Computed values

Calculations on a Ga atom (neighbours O at 1.86, 1.92, 1.95, 2.01 and 2.10 Å; nearest metal Ga at 3.01 Å; 4.83 Å from the defect) at an O vacancy holding one H (charge 0; as H on metal; the missing O was bonded to 1 In, 1 Ga and 2 Zn; nearest metals Zn at 1.7 Å, In at 2.1 Å, Ga at 2.3 Å, Zn at 2.4 Å and In at 3.4 Å) in melt-quenched amorphous InGaZnO4 (quench rate 270 K/ps) with r2SCAN meta-GGA (remark: not checked against measurements; a learned potential made the glass; it may ionize in a larger cell; this method's Ga and In couplings were 30 to 70% too small in two measured radicals; the isotropic part lacks core polarization; this form is never the stable one in HSE06) yield an isotropic ⁶⁹Ga hyperfine coupling of 96.1 MHz, a principal ⁶⁹Ga hyperfine value (smallest in size) of 94.3 MHz, a principal ⁶⁹Ga hyperfine value (middle in size) of 94.6 MHz and a principal ⁶⁹Ga hyperfine value (largest in size) of 99.4 MHz. With LAK on r²SCAN geometries, we obtain for a Ga atom (neighbours O at 1.79, 1.83, 1.84 and 1.91 Å; nearest metal Ga at 2.68 Å; 4.39 Å from the defect) at an O vacancy (charge +1; the missing O was bonded to 3 Ga; nearest metals Ga at 1.7 Å, Ga at 2.4 Å, Zn at 3.3 Å, Zn at 3.4 Å and Ga at 3.5 Å) in amorphous Ga-Zn mixed oxide with a molar Ga-to-Zn ratio of 2:1 (remark: not checked against measurements; a learned potential made the glass; the isotropic part lacks core polarization; this form is never the stable one in HSE06) an isotropic ⁶⁹Ga hyperfine coupling of 75.5 MHz, a principal ⁶⁹Ga hyperfine value (smallest in size) of 72.4 MHz, a principal ⁶⁹Ga hyperfine value (middle in size) of 72.5 MHz and a principal ⁶⁹Ga hyperfine value (largest in size) of 81.6 MHz. Calculations on a Ga atom (neighbours O at 1.81, 1.84 and 1.85 Å; H at 1.59 Å; nearest metal Ga at 3.06 Å; 1.59 Å from the defect) at an O vacancy holding one H (charge 0; as H on metal; the missing O was bonded to 3 Ga and 1 Zn; nearest metals Ga at 1.6 Å, Ga at 1.9 Å, Ga at 2.3 Å, Zn at 2.7 Å and Ga at 3.4 Å) in amorphous Ga-Zn oxide (Ga:Zn = 5:1) with HSE06 on r²SCAN geometries (remark: not checked against measurements; a learned potential made the glass; this method's Ga and In couplings were 30 to 70% too small in two measured radicals; the isotropic part lacks core polarization; this form is never the stable one in HSE06) yield an isotropic ⁶⁹Ga hyperfine coupling of 473 MHz, a principal ⁶⁹Ga hyperfine value (smallest in size) of 451 MHz, a principal ⁶⁹Ga hyperfine value (middle in size) of 452 MHz and a principal ⁶⁹Ga hyperfine value (largest in size) of 516 MHz. Calculations on a Ga atom (neighbours O at 1.85, 1.86, 1.89 and 1.89 Å; nearest metal Ga at 2.95 Å; 2.96 Å from the defect) at interstitial H (charge 0; as H on metal; nearest metals Ga at 1.8 Å, Ga at 1.9 Å, Ga at 2.4 Å, Ga at 2.9 Å and Ga at 3.0 Å) in amorphous Ga2O3 with HSE06 on r²SCAN geometries (remark: a learned potential made the glass; the structure isn't a minimum in HSE06; this method's Ga and In couplings were 30 to 70% too small in two measured radicals; the isotropic part lacks core polarization; this form is never the stable one in HSE06) yield an isotropic ⁶⁹Ga hyperfine coupling of 32.6 MHz, a principal ⁶⁹Ga hyperfine value (smallest in size) of 28.5 MHz, a principal ⁶⁹Ga hyperfine value (middle in size) of 28.8 MHz and a principal ⁶⁹Ga hyperfine value (largest in size) of 40.5 MHz. With r2SCAN meta-GGA, we obtain for a Ga atom (neighbours O at 1.86, 1.88, 2.01 and 2.14 Å; H at 1.59 Å; nearest metal Ga at 2.86 Å; 1.59 Å from the defect) at an O vacancy holding one H (charge 0; as H on metal; the missing O was bonded to 2 Ga and 1 Zn; nearest metals Ga at 1.9 Å, Ga at 1.9 Å, Zn at 2.0 Å, Ga at 3.6 Å and Ga at 3.6 Å) in amorphous Ga-Zn mixed oxide with a molar Ga-to-Zn ratio of 1:1 (remark: not checked against measurements; a learned potential made the glass; it may ionize in a larger cell; this method's Ga and In couplings were 30 to 70% too small in two measured radicals; the isotropic part lacks core polarization; this form is never the stable one in HSE06) an isotropic ⁶⁹Ga hyperfine coupling of 550 MHz, a principal ⁶⁹Ga hyperfine value (smallest in size) of 533 MHz, a principal ⁶⁹Ga hyperfine value (middle in size) of 534 MHz and a principal ⁶⁹Ga hyperfine value (largest in size) of 582 MHz. With LAK on r²SCAN geometries, we obtain for a Ga atom (neighbours O at 1.86, 1.87, 1.87 and 1.88 Å; nearest metal Ga at 3.04 Å; 2.17 Å from the defect) at an O vacancy holding one H (charge 0; as H on metal; the missing O was bonded to 3 Ga; nearest metals Ga at 1.7 Å, Ga at 1.9 Å, Ga at 2.2 Å, In at 3.1 Å and Ga at 3.4 Å) in amorphous In-Ga mixed oxide with a molar In-to-Ga ratio of 1:5 (remark: not checked against measurements; a learned potential made the glass; the isotropic part lacks core polarization; this form is never the stable one in HSE06) an isotropic ⁶⁹Ga hyperfine coupling of 28.9 MHz, a principal ⁶⁹Ga hyperfine value (smallest in size) of 28.1 MHz, a principal ⁶⁹Ga hyperfine value (middle in size) of 29.0 MHz and a principal ⁶⁹Ga hyperfine value (largest in size) of 29.5 MHz. With r2SCAN meta-GGA, we obtain for a Ga atom (neighbours O at 1.83, 1.83, 1.86 and 1.89 Å; nearest metal Zn at 2.74 Å; 4.77 Å from the defect) at an O vacancy (charge +1; the missing O was bonded to 2 Ga and 1 Zn; nearest metals Ga at 1.7 Å, Zn at 2.6 Å, Zn at 3.1 Å, Ga at 3.2 Å and Zn at 3.5 Å) in amorphous 1:3:6 indium-gallium-zinc oxide (remark: not checked against measurements; a learned potential made the glass; this method's Ga and In couplings were 30 to 70% too small in two measured radicals; the isotropic part lacks core polarization; this form is never the stable one in HSE06) an isotropic ⁶⁹Ga hyperfine coupling of 89.5 MHz, a principal ⁶⁹Ga hyperfine value (smallest in size) of 86.7 MHz, a principal ⁶⁹Ga hyperfine value (middle in size) of 87.0 MHz and a principal ⁶⁹Ga hyperfine value (largest in size) of 94.6 MHz. Calculations on a Ga atom (neighbours O at 1.83, 1.88, 1.89 and 1.90 Å; nearest metal Zn at 2.94 Å; 2.71 Å from the defect) at interstitial H (charge 0; as H on metal; nearest metals Zn at 1.7 Å, Ga at 2.1 Å, Ga at 2.6 Å, Ga at 2.7 Å and Ga at 3.1 Å) in amorphous 1:4:1 indium-gallium-zinc oxide with r2SCAN meta-GGA (remark: a learned potential made the glass; this method's Ga and In couplings were 30 to 70% too small in two measured radicals; the isotropic part lacks core polarization; this form is never the stable one in HSE06) yield an isotropic ⁶⁹Ga hyperfine coupling of -23.3 MHz, a principal ⁶⁹Ga hyperfine value (smallest in size) of -22.7 MHz, a principal ⁶⁹Ga hyperfine value (middle in size) of -23.0 MHz and a principal ⁶⁹Ga hyperfine value (largest in size) of -24.0 MHz.